First-principles data

Task: estimate the PBEsol on HSE06 geometries result for yttrium incorporated on the zirconium sublattice (Y_Zr) in monoclinic zirconium dioxide (P2_1/c, No. 14) (charge +1, spin 1, about C1 symmetry, nucleus: Zr with 7 O at 2.09 to 2.17 Å, 2.17 Å from the atom with the most spin) (remark: a lower, rearranged state exists; the isotropic part is numerically unsure by about 3 MHz; the isotropic part lacks core polarization).
Answer: isotropic hyperfine parameter a for zirconium-91 9.34 MHz